Compound; Space group; Case; Method; Remark; Result; measured
SrZr3O6; R32; at 5 GPa; DFT-PBEsol; doubtful: the gap is so narrow that the bands may be crossed or inverted; calculated smallest direct gap 0.231 eV; -
WRu₃O₈; P2/m; -; DFT-PBEsol; -; formation energy -1.4 eV/atom; -
CdHgZn₂Te₄; I4̄; +0.75% uniaxial strain parallel to [110]; HSE06@PBE; -; calculated smallest direct gap 1.314 eV; -
Ge; I4/mmm; -; DFT (LDA); -; bulk modulus 67 GPa; Ge (diamond, Fd-3m): bulk modulus = 75 GPa (single crystal, adiabatic)
ScAlN₂; P3m1; -; SCAN; -; calculated band gap 3.7 eV; -
V₂Te₃; R3̄; -2% equibiaxial strain in (0001); DFT-PBE; -; strain normal to the (0001) plane 1.988 %; -
InS; F4̄3m; at p = 1.5 GPa; DFT (LDA); -; "density of states within about 0.2 eV of the Fermi level 0.632 states/eV per atom; mean Fermi velocity 4.421 10⁵ m/s; enthalpy relative to the C2/m structure 396.9 meV/atom"; -
BaPbHf2O6; P4/mmm; +5.4% shear strain between [100] and [001]; DFT-PBEsol; doubtful; electron effective mass 0.86 m_e; -